First-principles data

Task: estimate the rev-vdW-DF2 result for P in place of one Si atom 0.5 Å below the Si-terminated tetragonal WSi2(112) surface.
Answer: height of P above the clean surface's top atoms -0.57 Å, displacement of P from the lattice site 0.06 Å, distance from P to the nearest Si 2.47 Å, distance from P to the nearest W 2.54 Å, Bader charge of P -0.74 e and largest displacement of a host atom 0.22 Å

Q: What does rev-vdW-DF2 give for P substituting for one Mo atom at a depth of 3.1 Å in Si-terminated tetragonal MoSi2(112) (remark: metastable, as a structure with a displaced host atom lies lower)?
A: The height of P above the clean surface's top atoms is -3.33 Å, the displacement of P from the lattice site is 0.70 Å, the distance from P to the nearest Si is 2.24 Å, the distance from P to the nearest Mo is 2.61 Å, the Bader charge of P is -1.07 e and the largest displacement of a host atom is 0.70 Å.

Q: What does rev-vdW-DF2 give for the P_Ni defect 0.3 Å beneath the Ni/Si-terminated (111) surface of NiSi (axes b < a < c, P relaxes off the site)?
A: The height of P above the clean surface's top atoms is 0.94 Å, the displacement of P from the lattice site is 1.76 Å, the distance from P to the nearest Si is 2.30 Å, the Bader charge of P is -1.02 e and the largest displacement of a host atom is 0.82 Å.

Task: estimate the rev-vdW-DF2 result for P_Sc in ScSi(010) (Sc termination, depth 4.8 Å) (axes c < a < b, P relaxes off the site).
Answer: height of P above the clean surface's top atoms -3.82 Å, displacement of P from the lattice site 1.00 Å, distance from P to the nearest Si 2.19 Å, Bader charge of P -1.25 e and largest displacement of a host atom 0.45 Å

Q: What does rev-vdW-DF2 give for P in place of one Ti atom 0.8 Å below the Si/Ti-terminated TiSi(210) surface (axes b < c < a, P relaxes off the site)?
A: The height of P above the clean surface's top atoms is -0.48 Å, the displacement of P from the lattice site is 0.99 Å, the distance from P to the nearest Si is 2.20 Å, the distance from P to the nearest Ti is 2.58 Å, the Bader charge of P is -1.06 e and the largest displacement of a host atom is 0.62 Å.

Task: estimate the rev-vdW-DF2 result for P substituting for one Ni atom at a depth of 2.1 Å in Al/Ni-terminated NiAl(110).
Answer: height of P above the clean surface's top atoms -1.64 Å, displacement of P from the lattice site 0.58 Å, distance from P to the nearest Ni 2.40 Å, distance from P to the nearest Al 2.51 Å, Bader charge of P -1.47 e and largest displacement of a host atom 0.55 Å

Q: What does rev-vdW-DF2 give for P in place of one Ta atom 0.8 Å below the Si-terminated TaSi2(10-12) surface (P relaxes off the site)?
A: The height of P above the clean surface's top atoms is 0.68 Å, the displacement of P from the lattice site is 2.05 Å, the distance from P to the nearest Si is 2.29 Å, the distance from P to the nearest Ta is 2.62 Å, the Bader charge of P is -0.71 e and the largest displacement of a host atom is 0.79 Å.

Task: estimate the rev-vdW-DF2 result for P-doped Mo(100) (one substitutional dopant, site 3.0 Å below the surface).
Answer: height of P above the clean surface's top atoms -3.21 Å, displacement of P from the lattice site 0.18 Å, distance from P to the nearest Mo 2.62 Å, Bader charge of P -0.83 e and largest displacement of a host atom 0.07 Å

Q: What does rev-vdW-DF2 give for P-doped Cu(110) (one substitutional dopant, site 1.2 Å below the surface) (P relaxes off the site)?
A: The height of P above the clean surface's top atoms is 0.84 Å, the displacement of P from the lattice site is 2.00 Å, the distance from P to the nearest Cu is 2.27 Å, the Bader charge of P is -0.33 e and the largest displacement of a host atom is 0.12 Å.

Task: estimate the rev-vdW-DF2 result for Ru(0001) with one top-layer Ru atom replaced by P.
Answer: height of P above the clean surface's top atoms -0.14 Å, displacement of P from the lattice site 0.14 Å, distance from P to the nearest Ru 2.50 Å, Bader charge of P -0.35 e and largest displacement of a host atom 0.06 Å

Q: What does rev-vdW-DF2 give for one P atom filling a single Ta vacancy 4.0 Å beneath the Al-terminated (110) facet of Al3Ta (P relaxes off the site)?
A: The height of P above the clean surface's top atoms is -2.51 Å, the displacement of P from the lattice site is 1.46 Å, the distance from P to the nearest Al is 2.45 Å, the distance from P to the nearest Ta is 2.89 Å, the Bader charge of P is -1.74 e and the largest displacement of a host atom is 0.99 Å.

Q: What does rev-vdW-DF2 give for P in place of one N atom in the top plane of the TiN(100) surface (P relaxes off the site)?
A: The height of P above the clean surface's top atoms is 1.02 Å, the displacement of P from the lattice site is 1.02 Å, the distance from P to the nearest Ti is 2.50 Å, the Bader charge of P is -1.32 e and the largest displacement of a host atom is 0.12 Å.

Q: What does rev-vdW-DF2 give for P substituting for one Si atom at a depth of 3.8 Å in Co/Si-terminated CoSi2(110)?
A: The height of P above the clean surface's top atoms is -3.84 Å, the displacement of P from the lattice site is 0.04 Å, the distance from P to the nearest Co is 2.21 Å, the distance from P to the nearest Si is 2.68 Å, the Bader charge of P is -0.26 e and the largest displacement of a host atom is 0.12 Å.

Task: estimate the rev-vdW-DF2 result for the P adatom on Al(111) (2.0 P atoms/nm², most stable site).
Answer: height of P above the clean surface's top atoms 1.61 Å, distance from P to the nearest Al 2.36 Å and Bader charge of P -1.73 e

Task: estimate the rev-vdW-DF2 result for one P atom filling a single Ti vacancy 4.0 Å beneath the Al-terminated (110) facet of Al3Ti (P relaxes off the site).
Answer: height of P above the clean surface's top atoms -2.38 Å, displacement of P from the lattice site 1.64 Å, distance from P to the nearest Al 2.43 Å, distance from P to the nearest Ti 2.82 Å, Bader charge of P -1.79 e and largest displacement of a host atom 1.15 Å

Q: What does rev-vdW-DF2 give for P-doped Ir(111) (one substitutional dopant, site 4.4 Å below the surface)?
A: The height of P above the clean surface's top atoms is -4.41 Å, the displacement of P from the lattice site is 0.41 Å, the distance from P to the nearest Ir is 2.39 Å, the Bader charge of P is 0.20 e and the largest displacement of a host atom is 0.09 Å.

Task: estimate the rev-vdW-DF2 result for atomic P on the Al-terminated γ-TiAl(110) surface (indices of the four-atom cell, 1.5 P atoms/nm², most stable site).
Answer: height of P above the clean surface's top atoms 0.88 Å, distance from P to the nearest Al 2.35 Å, distance from P to the nearest Ti 2.58 Å and Bader charge of P -1.69 e

Q: What does rev-vdW-DF2 give for P_Si in PtSi(011) (Si-terminated, top-plane site) (axes b < a < c)?
A: The height of P above the clean surface's top atoms is 0.02 Å, the displacement of P from the lattice site is 0.04 Å, the distance from P to the nearest Pt is 2.46 Å, the distance from P to the nearest Si is 2.75 Å, the Bader charge of P is 0.06 e and the largest displacement of a host atom is 0.05 Å.

Q: What does rev-vdW-DF2 give for one P atom filling a single Ir vacancy 3.5 Å beneath the Si-terminated (011) facet of IrSi (axes b < a < c) (remark: a whole plane shifted sideways, so it may depend on the slab's size)?
A: The height of P above the clean surface's top atoms is -3.31 Å, the displacement of P from the lattice site is 0.48 Å, the distance from P to the nearest Ir is 2.40 Å, the distance from P to the nearest Si is 2.40 Å, the Bader charge of P is -0.31 e and the largest displacement of a host atom is 0.55 Å.

Q: What does rev-vdW-DF2 give for Rh(111) with one top-layer Rh atom replaced by P?
A: The height of P above the clean surface's top atoms is -0.21 Å, the displacement of P from the lattice site is 0.21 Å, the distance from P to the nearest Rh is 2.48 Å, the Bader charge of P is -0.07 e and the largest displacement of a host atom is 0.10 Å.

Q: What does rev-vdW-DF2 give for P-doped Ti(0001) (one substitutional dopant, site 2.2 Å below the surface) (remark: magnetic, but relaxed without spin; run without spin, though it may be magnetic)?
A: The height of P above the clean surface's top atoms is -2.32 Å, the displacement of P from the lattice site is 0.33 Å, the distance from P to the nearest Ti is 2.49 Å, the Bader charge of P is -1.84 e and the largest displacement of a host atom is 0.61 Å.

Q: What does rev-vdW-DF2 give for P at a subsurface interstitial site of the Al/Sc-terminated Al3Sc(111) surface (1.1 P atoms/nm², most stable site up to 2.15 Å deep) (remark: a host atom moved far off its site; metastable, as a structure with a displaced host atom lies over 1 eV lower)?
A: The height of P above the clean surface's top atoms is -1.88 Å, the distance from P to the nearest Al is 2.35 Å, the distance from P to the nearest Sc is 2.70 Å and the Bader charge of P is -2.35 e.

Q: What does rev-vdW-DF2 give for atomic P on the Si-terminated C54-TiSi2(111) surface (axes a < b < c, 1.5 P atoms/nm², most stable site) (remark: the clean surface is partly reconstructed)?
A: The height of P above the clean surface's top atoms is 0.77 Å, the distance from P to the nearest Si is 2.26 Å, the distance from P to the nearest Ti is 2.62 Å and the Bader charge of P is -1.14 e.